Calculated properties

When AlAgPtRu2 (I4mm) (uniaxial strain ∥ [110]: +1.5%) is calculated with MACE-MPA-0 (machine-learned potential), the E(ε) − E(0) is 1.574 meV per atom and the uniaxial stress (tension positive) is 2.244 GPa. When GaB4N3P2 (R3m) (+3% biaxial strain in the (0001) plane) is calculated with PET-OMAD-S (machine-learned potential), the E(ε) − E(0) is 21.21 meV per atom and the average of the two in-plane principal stresses (tension taken as positive) is 11.52 GPa.